Calculated properties

* Ti4C3N (11-20) (#166), 7.6 Å film: GGA-PBE electronic density of states near the Fermi level (within about 0.2 eV) 0.329 states/eV per atom
* S-phase Al2CuMg (001), 10.6 Å film: GGA-PBEsol electronic density of states near the Fermi level (within about 0.2 eV) 0.420 states/eV per atom
* GaZr2 (100) (#140), 6.6 Å film: optB88-vdW electronic density of states near the Fermi level (within about 0.2 eV) 1.245 states/eV per atom
* NiAl3 (111) (#221), 13.3 Å film: GGA-PBE (remark: doubtful) electronic density of states near the Fermi level (within about 0.2 eV) 0.382 states/eV per atom